Ni6RhZn in P4/mmm | r2SCAN | imaginary dielectric function ε2 (interband only) at 3 eV: 12 | imaginary dielectric function ε2 (interband only) at 5 eV: 5.1
SrLa2YIr in P4/mmm | r2SCAN | imaginary dielectric function ε2 (interband only) at 3 eV: 9.1 | imaginary dielectric function ε2 (interband only) at 5 eV: 4.5
Lu5Ir3 in P63/mcm | r2SCAN | imaginary dielectric function ε2 (interband only) at 0.5 eV: 56 | imaginary dielectric function ε2 (interband only) at 0.75 eV: 42 | imaginary dielectric function ε2 (interband only) at 1 eV: 38 | imaginary dielectric function ε2 (interband only) at 1.25 eV: 35 | imaginary dielectric function ε2 (interband only) at 1.5 eV: 33 | imaginary dielectric function ε2 (interband only) at 2 eV: 24
MoFeIr2 in I4/mmm | r2SCAN | imaginary dielectric function ε2 (interband only) at 0.5 eV: 42 | imaginary dielectric function ε2 (interband only) at 0.75 eV: 33 | imaginary dielectric function ε2 (interband only) at 1 eV: 36 | imaginary dielectric function ε2 (interband only) at 1.25 eV: 38 | imaginary dielectric function ε2 (interband only) at 1.5 eV: 33 | imaginary dielectric function ε2 (interband only) at 2 eV: 36